Computed values

1. H_i near the a-ZrO2/a-Al2O3 interface, 0.6 Å from interface 1 in a-Al2O3, bonded to 1 O for q = +1 and to 2 Zr for q = -1: HSE06 hybrid DFT (remark: one site in one model; a metastable level; this method missed its lab check) (0/-1) charge transition level above the a-ZrO2 VBM 2.14 eV, conduction band minimum of amorphous ZrO2 minus the (0/-1) charge transition level 2.92 eV, (0/-1) charge transition level above the a-Al2O3 VBM 2.17 eV, conduction band minimum of amorphous Al2O3 minus the (0/-1) charge transition level 3.27 eV